Task: estimate the RPBE//r2SCAN+rVV10 result for the reaction Hf(MeCp)2Me2 → Hf(MeCp)2Me* + Me* (Hf(MeCp)2Me2 = dimethylbis(methylcyclopentadienyl)hafnium) on bare Cu(111) (1.48 nm² cell) (remark: not checked against measurements).
Answer: final-state energy with products adsorbed, relative to reactants at infinite separation 1.49 eV

Q: What does optB88-vdW//r2SCAN+rVV10 give for the reaction [C4H10O3Si]H* + Hf(NMe2)4 → [C4H10O3Si]Hf(NMe2)3* + HNMe2 (Hf(NMe2)4 = tetrakis(dimethylamido)hafnium) at a full inhibitor layer of butyltrihydroxysilane (bound by Si(nBu)(OH)3 → SiC4H11O3* + ½ H2; 5.4 per nm²), less one molecule per cell, on clean (110) facet of W (A = 1.48 nm² per cell) (remark: not checked against measurements; the reference layer relaxed to a lower form)?
A: The transition-state energy relative to the separated reactants is 0.53 eV, the transition-state energy relative to the adsorbed state is 1.35 eV, the final-state energy with products adsorbed, relative to reactants at infinite separation is 0.12 eV and the ΔE, separated reactants → separated products is 0.09 eV.

Task: estimate the transition-state theory on optB88-vdW//r2SCAN+rVV10 result for the reaction MoO2Cl2 → MoO2Cl* + Cl* at a full inhibitor layer of 3-hexyne (bound by hexyne + H* → C6H11*; 2.8 per nm²), less one molecule per cell, on native cobalt oxide, modelled as wurtzite CoO(0001) with 5.7 bridging OH/nm² (cell footprint 1.40 nm², gas pressure set to 10 Pa) (remark: not checked against measurements; a lower path may exist; a surface atom is drawn up, over an unknown barrier; from a constrained structure, not a true saddle; the rate leaves out the wait in a deeper state, so may be far too fast; the reference layer relaxed to a lower form; the top may be a constrained point on the way into the layer; this method nearly closes the oxide's gap; with estimated vibrations).
Answer: log10(net TOF / s⁻¹) at 250 °C, without competing reactions -5.6, log10(net TOF / s⁻¹) at 400 °C, without competing reactions -1.4 and log10(net TOF / s⁻¹) at 550 °C, without competing reactions -1.1

Task: estimate the transition-state theory on optB88-vdW//r2SCAN+rVV10 result for the reaction Ru(acac)3 → Ru(acac)2* + acac* (Ru(acac)3 = tris(acetylacetonato)ruthenium) on bare cubic TaN(100), distorted (cell footprint 1.54 nm², gas pressure set to 10 Pa) (remark: r2SCAN+rVV10 missed its lab check on sticking probabilities; from a constrained structure, not a true saddle; its electronic state is in doubt; the ideal slab's distortion is peculiar to this cell; with estimated vibrations).
Answer: log10 kr (reverse reaction, kr in s⁻¹) at 250 °C -11.7

Q: What does r2SCAN+rVV10 give for the reaction C2H5S* → C2H5* + S* at a full inhibitor layer of diethyl disulfide (bound by Et2S2 → 2 C2H5S*; 2.6 per nm²) on bare Mo(110) (1.54 nm² cell) (remark: this method missed its lab check on layers' densities and losses; the products may lie far above their lowest places)?
A: The reaction energy to the adsorbed products is -0.72 eV.

Task: estimate the transition-state theory on rev-vdW-DF2//r2SCAN+rVV10 result for the reaction [C4H9S]* + HfCl4 → Cl* + [C4H9S]HfCl3 at a full inhibitor layer of butanethiol (bound by BuSH + NH2* → C4H9S* + NH3; 3.4 per nm²), less one molecule per cell, on NH2/H-terminated Si(100)-(2×1) (one of each per dimer, all NH2 on the same side of the dimer row) (cell footprint 1.18 nm², gas pressure set to 10 Pa) (remark: not checked against measurements; an unconfirmed saddle; the separated products may be too high; with estimated vibrations).
Answer: log10(net TOF / s⁻¹) at 150 °C, without competing reactions -2.6, log10(net TOF / s⁻¹) at 250 °C, without competing reactions -1.3 and log10(net TOF / s⁻¹) at 350 °C, without competing reactions -1.2

Q: What does HSE06-D3(BJ)//r2SCAN+rVV10 give for the reaction Si-H* + RuO4 → Si-(RuO4·H)* on α-cristobalite SiO2(101) with 4.9 Si-H per nm² (1.63 nm² cell) (remark: r2SCAN+rVV10 missed its lab check on barriers; a lower, reacted state exists)?
A: The transition-state energy relative to the adsorbed state is 0.42 eV.

Q: What does optB88-vdW//r2SCAN+rVV10 give for the reaction MoO2(acac)2 → C10H13MoO6* + H* (by C-H scission, on the surface's metal atoms; MoO2(acac)2 = bis(acetylacetonato)dioxomolybdenum) on bare TiN(100) slab (A = 1.78 nm² per cell) (remark: r2SCAN+rVV10 missed its lab check on barriers; crowded by its periodic images; the adsorbed molecule has a nearly broken bond)?
A: The transition-state energy relative to the adsorbed state is 1.22 eV.